Calculated properties

TaRuSrO6 [P312] / DFT (r2SCAN) / mean Bader basin volume (Sr): 17.7 Å³ / mean Bader basin volume (Ru): 9.9 Å³ / mean Bader basin volume (Ta): 9.1 Å³ / mean Bader basin volume (O): 15.1 Å³
C14H14B2N2O12Pt [P-1] / r2SCAN+rVV10 / mean Bader charge (N): -1.38 e / mean Bader charge (H): 0.34 e / mean Bader charge (Pt): 0.94 e / mean Bader charge (B): 2.31 e / mean Bader charge (C): 0.55 e / mean Bader charge (O): -1.27 e
TlCsGeBr2Cl2 [I4mm] / r2SCAN+rVV10 / distance to the next valence band: 1.88 eV
Ga3PtSc2 [Fmmm] / DFT (r2SCAN) / absorption of a small sphere in water (400 to 700 nm): 14 μm²/μm³ / absorption of a small sphere in water (700 to 1350 nm): 5.5 μm²/μm³
HfSbH [P-6m2] / DFT (r2SCAN) / volume: 16.0 Å³/atom
Co8Si [I4/mmm] / DFT (r2SCAN) / mean Bader charge (Co): 0.00 e / mean Bader charge (Si): 0.03 e
Co6MgAs4 [P-6m2] / DFT (r2SCAN) / mean Bader charge (Mg): 1.67 e / mean Bader charge (Co): 0.11 e / mean Bader charge (As): -0.58 e
PtCoLiS4 [Imma] / DFT (r2SCAN) / volume: 17.1 Å³/atom
NbFePt4 [C2/m] / r2SCAN with spin–orbit coupling / magnetic anisotropy constant: 2.63 MJ/m³ / magnetic anisotropy energy: 1.5 meV per magnetic atom / magnetic anisotropy field: 16 T / magnetic hardness parameter: 4.42 / bound on the energy product: 34 kJ/m³ / spin magnetisation: 0.41 T
GaTl2LiI4 [P2/m] / r2SCAN+rVV10 / electron density of states mass: 0.39 m_e / effective density of conduction states at 300 K: 6e+18 per cm³ / distance to the next conduction band: 0.01 eV / hole mass: 0.33 m_e / hole density of states mass: 0.32 m_e / effective density of valence states at 300 K: 4.5e+18 per cm³
Zr2AlSi2 [C2/c] / DFT (r2SCAN) / nearest neighbours (Si–Si): 2.40 Å / nearest neighbours (Al–Si): 2.50 Å / nearest neighbours (Zr–Si): 2.81 Å
UAuFrSe3 [Cmcm] / r2SCAN+rVV10 / sizes of spin moments (with spin-orbit coupling, U): 1.93 μB / net spin moment (with spin-orbit coupling): 1.89 μB per formula unit